DFT results

SrMn2O4 (Fddd, orthorhombic) (in the CaMn2O4 lattice) was studied in DFT-PBE, where its total magnetic moment per atom equals 0.00 μB/atom.